an extra Ge atom in amorphous ZrO2, charge +4, mean over cells' lowest sites | r²SCAN (remark: this method missed its lab check; a learned potential made the glass) | distance from Ge to its nearest neighbor: 1.76 Å
perovskite GdScO3, (111) film at 0% biaxial strain, space group P21/c, pseudocubic axes a ≤ b ≤ c | PBEsol on r²SCAN+rVV10 geometries (remark: this method missed its lab check; functionals give different space groups) | ε_∞,aa: 4.66 | ε^∞_bb: 4.94 | clamped-ion dielectric constant in the c direction: 4.94
WO3 (amorphous), reaction W-O + H2O → W-OH + H-O of one molecule with one W-O bond, a single typical 1.94 Å bond between the attacked W (bound to 6 O) and the leaving O (bound to 2 W, bond angle 121°) | r²SCAN on r²SCAN+rVV10 geometries (remark: barely checked against measurements; a learned potential made the glass; its cells are open ones, with large voids; probably about 0.2 eV too low, to judge by coupled cluster on molecules; the search is unsure in glasses with a metal; the highest of 2 saddles; a higher saddle may lie on the way) | relative TS energy ΔE_TS (w.r.t. the gas-phase reactant and guest-free glass): 0.66 eV
hydrolysis of the Si-H bond of SiH(GeH3)2-H (a cluster model of SiGe) by water assisted by NH3 in aqueous solution, 3 additional explicit H₂O, etchant at 1 mol L⁻¹, associative reaction path | B3LYP-D4/C-PCM (remark: this method missed its lab check; rough, as its top isn't a saddle) | increase in Gibbs energy at 25 °C across the pair of points setting the barrier in ωB97M-V: 116.4 kJ/mol
wurtzite GaN (P63mc), B on Ga's site next to Sc on Ga's site, charge +1, spin 1/2, about Cs symmetry, nucleus: Sc with 4 N at 2.05 to 2.16 Å, part of the defect, 3.17 Å from the atom with the most spin | DD-PBE0 on HSE06 geometries (remark: not checked against measurements) | e²qQ/h of ⁴⁵Sc: -11.3 MHz
gas-phase reaction TiF4 + PH3 → Ti(PH2)F3 + HF | ωB97X-D3(BJ) | ΔS of reaction at 1 bar and 298 K: 20.6 J/(mol K) | ZPE contribution to the enthalpy of reaction: -1.0 kJ/mol
pristine (10-10) face of AlN, ordered monolayer of the carboxylic acid C13H23F3O2 (R-COOH → RCOO* + H*, R = 12,12,12-trifluorododecyl, H* on a surface anion), Γ = 4.32 molecules nm⁻², 2/cell | rev-vdW-DF2 (remark: this kind of calculation missed its lab check) | adlayer thickness from the outermost atom of the uncoated surface to that of the adsorbates, disregarding hydrogen: 15.6 Å
5L MoSe2 stack with AbA BcB CaC BcB CaC stacking, stacking written from the bottom layer up, anion sites capitalized | r²SCAN+rVV10 (remark: not checked against measurements) | conduction-band minimum (CBM) located 0.56 of the way from Γ to K, measured from the upper-surface vacuum level: -4.162 eV | layer-resolved CBM weight (layer 1, numbered bottom to top): 16 % | layer-resolved CBM weight (layer 2, numbered bottom to top): 30 % | layer-resolved CBM weight (layer 3, numbered bottom to top): 26 % | layer-resolved CBM weight (layer 4, numbered bottom to top): 22 % | layer-resolved CBM weight (layer 5, numbered bottom to top): 6 %
gaseous AlH2(iBu), name: dihydrido(isobutyl)aluminium | G0W0@ωB97X-D3(BJ)//ωB97X-D3(BJ) | electron binding energy of occupied level 1, numbered downward from the highest with degenerate levels taken together: 10.0 eV
thermal ALD of Rh films on a Rh(100) substrate by alternating pulses of (EtCp)Rh(CHD) and H2, doses: 10 Pa for 2 s then 100 Pa for 10 s, with 5 s purges, chd: 1,3-cyclohexadiene | a mean-field microkinetic model on RPBE//rev-vdW-DF2 (worse than guessing on published processes) (remark: this model missed its lab check; the model has no sink for the precursor's carbon, so any that stays limits growth; no growth of Rh; that may be false, as this functional puts deposition too far uphill) | net Rh deposition per ALD cycle at 100 °C: 0.00 atoms/nm² | net Rh deposition per ALD cycle at 200 °C: 0.00 atoms/nm² | net Rh deposition per ALD cycle at 300 °C: 0.00 atoms/nm² | net Rh deposition per ALD cycle at 400 °C: 0.00 atoms/nm²
Al(CH3)2 adsorbed on Al-terminated RuAl(100) precovered with 1.9 chd per nm², 1.61 nm² cell, chd: 1,3-cyclohexadiene | rev-vdW-DF2 (remark: this method missed its lab check on clean surfaces; the program warned about an electronic state) | energy of formation from Al(s), CH4(g) and H2(g): 0.59 eV
amorphous In-Ga oxide (In:Ga = 3:1), In atom (bonded to 6 O; 3.65 Å from the defect) at an O vacancy (charge 0; the missing O was bonded to 3 In and 1 Ga; nearest metals Ga at 1.6 Å, In at 2.0 Å, In at 2.3 Å, In at 2.7 Å and Ga at 3.4 Å) | LAK on r²SCAN geometries (remark: such values missed their lab check, which had only other elements; a learned potential made the glass; it may ionize in a larger cell) | C_Q(¹¹⁵In): -177 MHz
hydrogen-terminated 4H-SiC(0001) with one Si-H bond per top-layer Si atom, etch step (*C)3Si• + BCl3(g) → (*C)3SiCl + BCl2(g) (the dangling bond taking Cl from BCl3), in-plane cell area of 0.98 nm² | HSE06-D3(BJ)//r²SCAN+rVV10 with a ωB97M-V cluster correction (remark: r2SCAN+rVV10 missed its lab check on barriers; on the hexagonally stacked one of this polytype's two terraces; semilocal DFT tends to lower or remove radicals' barriers) | activation barrier relative to the adsorbed reactants: 0.71 eV | ΔE_TS vs. isolated reactants: 0.34 eV | energy barrier for the back reaction from the adsorbed product complex: 0.55 eV | ΔE_overall (maximum of later-state minus earlier-state energy, incl. desorption): 0.71 eV
bare Cu(111), surface Cu atom (bonded to 9 Cu, and to N of the adsorbate; 0.3 Å above the adsorbate-free surface's top heavy atom; Cu-Cu 2.52 to 2.71 Å, Cu-adsorbate N 2.34 Å) beside intact adsorbed W(NtBu)2(NMe2)2, coverage 0.67 per nm² | r²SCAN on r²SCAN+rVV10 geometries | ground-state Bader charge of Cu: 0.09 e | net Bader charge of the core-ionized copper atom, core-hole charge included: 0.59 e
hydroxylated monoclinic HfO2(-111), with 2.3 terminal OH, 2.3 bridging OH and 2.3 H2O per nm², reaction O-H* + Hf(NEtMe)4 → O-Hf(NEtMe)3* + HNEtMe (first ligand exchange), simulation cell of area 1.31 nm² | HSE06-D3(BJ)//r²SCAN+rVV10 (remark: not checked against measurements; other bonds change too) | energy of the separated products relative to the separated reactants: -1.09 eV | E_des of the gas-phase product: 0.70 eV
Si-O scission by HF(aq) + H3O⁺(aq) in Si(OH)3-OTi(OH)3 (Ti silicate cluster), 3 more waters included explicitly, 1 mol dm⁻³ etchant with its components already associated, proceeds associatively | ωB97M-V/C-PCM//B3LYP-D4 (remark: this method missed its lab check; the metal has fewer neighbors than in many solids, so may react far more easily than its film; the metal may hold too few waters; forms with a further bridge, which can be much lower, were left out) | overall free-energy barrier ΔG‡ (25 °C, largest climb from the reactants or any earlier minimum): 25.9 kJ/mol | log10 of the reaction rate per bond in 1/s from the Eyring equation at 25 °C with the preassociated etchant complex at 1 M: 8.3